Calculated properties

When Ni2(BO3)(CO3) (P-1) is calculated with DFT-r2SCAN, the heat of formation is -1.58 eV atom⁻¹.

When CuInGeS4 (I-4) is calculated with the RPA on formation and cohesion (on PBEsol's orbitals), the cohesive energy in the random-phase approximation is 3.39 eV atom⁻¹ and the ACFDT-RPA formation energy is -0.53 eV atom⁻¹.

We ran HSEsol on CsTlGe2Br6 (Fm-3m) and found that its computed energy gap is 0.69 eV.

When Tl3TmTe6 (C2/m) is calculated with r2SCAN+rVV10, the ρ is 7.63 g/cm^3, the energy relative to competing phases is 44 meV/atom and the D(E_F) is 0.02 per eV per atom.

When Li5Cr2As4 (I-4) is calculated with DFT-PBE, the heat of formation is -0.41 eV atom⁻¹.

When KTcCl3 (C2/c) is calculated with r2SCAN+rVV10, the mean atomic volume is 24.6 Å³ per atom.

We ran r2SCAN+rVV10 on VNi2Be3Si (P4/nmm) and found that its computed energy gap is 0.00 eV.

When CaTiN2 (Pmmn) is calculated with DFT-r2SCAN, the ρ is 3.61 g/cm^3 and the cohesive energy (E_coh) is 5.73 eV atom⁻¹.